{"compound": "clean (1̄11)-oriented slab of monoclinic ZrO₂", "system": "reaction Zr* + 4 CF3COOH(g) → Zr vacancy holding 4 H + Zr(CF3COO)4(g) at a top Zr atom (originally bonded to 6 O), cell area 1.33 nm²", "method": "HSE06-D3(BJ)//r²SCAN+rVV10", "remark": "r2SCAN+rVV10 missed its lab check on which materials etch", "overall reaction energy, normalized per atom removed [eV]": -1.16}
{"compound": "amorphous SiO₂ at a free-OH density of 1.4 nm⁻²", "system": "reaction Si* + 4 Htfac(g) → Si vacancy holding 4 H + Si(tfac)4(g) (tfac = trifluoroacetylacetonate) at a top Si atom (originally bonded to 4 O), cell area 1.45 nm²", "method": "ωB97M-V//r²SCAN+rVV10", "remark": "r2SCAN+rVV10 missed its lab check on which materials etch; a state may be metastable; another Si also takes a fifth neighbour, which the equation doesn't show; one patch of a glass that a learned potential made; the site is in a strained three-membered ring; the surface is metastable, as it has a lower form", "overall reaction energy, normalized per atom removed [eV]": -1.73}
{"compound": "(110) facet of MgF₂", "system": "reaction Mg* + 2 F* + H2O(g) → Mg vacancy + MgF(OH)(g) + HF(g) at a top Mg atom (originally bonded to 5 F), cell area 1.58 nm²", "method": "ωB97M-V//r²SCAN+rVV10", "remark": "r2SCAN+rVV10 missed its lab check on which materials etch", "overall reaction energy, normalized per atom removed [eV]": 6.60}
{"compound": "(1̄11) facet of HfF₄", "system": "reaction Hf* + 4 F* + 2 CH3OH(g) → Hf vacancy + HfF2(OCH3)2(g) + 2 HF(g) at a top Hf atom (originally bonded to 6 F), cell area 1.78 nm²", "method": "HSE06-D3(BJ)//r²SCAN+rVV10", "remark": "r2SCAN+rVV10 missed its lab check on which materials etch", "overall reaction energy, normalized per atom removed [eV]": 3.51}
{"compound": "amorphous HfOF2", "system": "reaction Hf* + 4 F* + 2 Ga(NMe2)3(g) → Hf vacancy + HfF2(NMe2)2(g) + 2 GaF(NMe2)2(g) at a top Hf atom (originally bonded to 6 F), 1.39 nm² cell", "method": "rev-vdW-DF2//r²SCAN+rVV10", "remark": "r2SCAN+rVV10 missed its lab check on which materials etch; one site of one small amorphous model", "overall reaction energy, normalized per atom removed [eV]": 3.03}
{"compound": "(110) surface of ZnF₂ with one extra ZnF₂ unit", "system": "reaction Zn* + 2 F* + 2 CH3OH(g) → Zn(OCH3)2(g) + 2 HF(g) at the added Zn atom (originally bonded to 5 F), cell area 1.65 nm²", "method": "ωB97M-V//r²SCAN+rVV10", "remark": "r2SCAN+rVV10 missed its lab check on which materials etch", "overall reaction energy, normalized per atom removed [eV]": 3.23}
{"compound": "LaF₃(s)", "space_group": "P-3c1", "system": "etch reaction LaF3(s) + 2 NH3(g) → LaF(NH2)2(g) + 2 HF(g)", "method": "r²SCAN+rVV10", "overall reaction energy, normalized per atom removed [eV]": 7.73}
{"compound": "(010) facet of YF₃", "system": "reaction Y* + 3 F* + 2 CO(g) → Y vacancy + YF3(CO)2(g) at a top Y atom (originally bonded to 8 F), cell area 1.66 nm²", "method": "r²SCAN+rVV10", "remark": "not checked against measurements", "overall reaction energy, normalized per atom removed [eV]": 5.55}
{"compound": "ScF₃(s)", "space_group": "Pm-3m", "system": "etch reaction ScF3(s) + 2 Hacnac(g) → ScF(acnac)2(g) + 2 HF(g) (acnac = 4-iminopent-2-en-2-olate)", "method": "ωB97M-V//r²SCAN+rVV10", "remark": "only r2SCAN+rVV10 has a lab check's verdict", "overall reaction energy, normalized per atom removed [eV]": 3.03}
{"compound": "fluorinated rutile SnO₂(110) slab with 9.3 surface F per nm²", "system": "reaction Sn* + 4 F* + 4 SiBr4(g) → Sn vacancy + SnBr4(g) + 4 SiFBr3(g) at a top Sn atom (originally bonded to 5 O and 1 F), cell area 1.29 nm²", "method": "rev-vdW-DF2//r²SCAN+rVV10", "remark": "r2SCAN+rVV10 missed its lab check on which materials etch; sensitive to the slab's thickness", "overall reaction energy, normalized per atom removed [eV]": 0.59}
{"compound": "(110) face of rutile TiO₂ without adsorbates", "system": "reaction Ti* + 4 CH3SH(g) → Ti vacancy holding 4 H + Ti(SCH3)4(g) at a top Ti atom (originally bonded to 5 O), cell area 1.15 nm²", "method": "r²SCAN+rVV10", "remark": "this method missed its lab check on which materials etch; sensitive to the slab's thickness", "overall reaction energy, normalized per atom removed [eV]": 0.55}
{"compound": "CuBr(s)", "space_group": "F-43m", "system": "etch reaction CuBr(s) + 2 NH3(g) → CuBr(NH3)2(g)", "method": "rev-vdW-DF2//r²SCAN+rVV10", "remark": "only r2SCAN+rVV10 has a lab check's verdict", "overall reaction energy, normalized per atom removed [eV]": 0.12}
{"compound": "fluorinated bixbyite In₂O₃(111), F areal density 3.4 × 10¹⁴ cm⁻²", "system": "reaction In* + 3 F* + NMe3(g) → In vacancy + InF3(NMe3)(g) at a top In atom (originally bonded to 3 O and 3 F), cell area 1.78 nm²", "method": "ωB97M-V//r²SCAN+rVV10", "remark": "not checked against measurements", "overall reaction energy, normalized per atom removed [eV]": 4.91}
{"compound": "LaCl₃(s)", "space_group": "P63/m", "system": "etch reaction LaCl3(s) + CH3SH(g) → LaCl2(SCH3)(g) + HCl(g)", "method": "HSE06-D3(BJ)//r²SCAN+rVV10", "remark": "only r2SCAN+rVV10 has a lab check's verdict", "overall reaction energy, normalized per atom removed [eV]": 4.50}
{"compound": "AlF₃(s)", "space_group": "R-3c", "system": "etch reaction AlF3(s) + 2 CF3COOH(g) → AlF(CF3COO)2(g) + 2 HF(g)", "method": "rev-vdW-DF2//r²SCAN+rVV10", "remark": "only r2SCAN+rVV10 has a lab check's verdict", "overall reaction energy, normalized per atom removed [eV]": 2.88}
{"compound": "clean (100) surface of CaO", "system": "reaction Ca* + 2 HCl(g) + 2 pyridine(g) → Ca vacancy holding 2 H + CaCl2(py)2(g) (py = pyridine) at a top Ca atom (originally bonded to 5 O), cell area 1.37 nm²", "method": "r²SCAN+rVV10", "remark": "not checked against measurements", "overall reaction energy, normalized per atom removed [eV]": -2.25}